First-principles data

We ran DFT (r2SCAN) on Ca2Al3Si (R-3m) and found that its imaginary dielectric function ε2 (interband only) at 0.5 eV is 44, its imaginary dielectric function ε2 (interband only) at 0.75 eV is 42, its imaginary dielectric function ε2 (interband only) at 1 eV is 32, its imaginary dielectric function ε2 (interband only) at 1.25 eV is 30, its imaginary dielectric function ε2 (interband only) at 1.5 eV is 25 and its imaginary dielectric function ε2 (interband only) at 2 eV is 21. When tetragonal AuCsCl3 perovskite is calculated with r²SCAN+rVV10, the energy spacing of the two uppermost valence bands is 0.98 eV.